formula  symmetry  case  theory  remark  ²⁷Al principal hyperfine constant Aii (smallest in magnitude) [MHz]  ²⁷Al principal hyperfine constant Aii (middle in magnitude) [MHz]  principal ²⁷Al hyperfine coupling of largest magnitude [MHz]
wurtzite AlN  P63mc  Zn on Al's site next to Zn on Al's site, charge +1, spin 3/2, about Cs symmetry, nucleus: Al with 4 N at 1.87 to 1.91 Å, 1.91 Å from the atom with the most spin, mean of 2 alike, the higher in isotropic coupling's size of 2 such  HSE06  the isotropic part lacks core polarization  -7.36  -8.43  -8.83